At the RPBE on r2SCAN geometries level, the recoil ejection of SiF from the surface of initially bare Si(100), with buckled dimers (p(2×2)), then modified (added F: 3.4 per nm²) (kick along the outward normal to the group SiF as a whole, which has 3 Si-Si bonds to the surface and whose Si lies 1.52 Å below the highest atom, 1.18 nm² cell at 0 K) (remark: the same calculation in r2SCAN missed its lab check on differences between elements' cohesive energies) shows an energy to remove a neutral SiF fragment to infinity without any relaxation of 5.45 eV.
According to r2SCAN, the recoil ejection of F from the surface of initially bare TiN(100), then modified (added F: 5.6 per nm²) (kick along the outward normal to the F atom, which has 1 F-Ti bond to the surface and is outermost, 0.71 nm² cell at 0 K) (remark: not checked against measurements) has an energy cost of removing a neutral fluorine atom with all atomic positions fixed of 6.03 eV.
At the RPBE on r2SCAN geometries level, the recoil ejection of GeH2 from the surface of (2×1)-reconstructed Si₀.₅Ge₀.₅(100) surface with one H bonded to each dimer atom and 4.9 HCl per nm² added afterward (kick along the outward normal to the group GeH2 as a whole, which has 1 Ge-Si and 1 Ge-Ge bonds to the surface and whose Ge lies 3.36 Å below the highest atom, 1.22 nm² cell at 0 K) (remark: not checked against measurements) shows an energy to remove a neutral GeH₂ fragment to infinity without any relaxation of 3.50 eV.
According to PBEsol on r2SCAN geometries, the recoil ejection of H from the surface of α-cristobalite SiO2(101) with 4.9 single silanols per nm² (outermost H atom with 1 H-O bond to the surface, recoil along the outward surface normal, 1.63 nm² cell, 0 K) (remark: not checked against measurements) has an energy cost of removing a neutral hydrogen atom with all atomic positions fixed of 5.82 eV.
According to RPBE on r2SCAN geometries, the recoil ejection of N from the surface of rearranged form of bare β-Si3N4(0001) (N bonded to 3 Si atoms of the slab and 0.46 Å lower than the highest atom, initial velocity along the outward normal, 1.50 nm² supercell, T = 0 K) (remark: not checked against measurements) has an energy cost of removing a neutral nitrogen atom with all atomic positions fixed of 8.93 eV.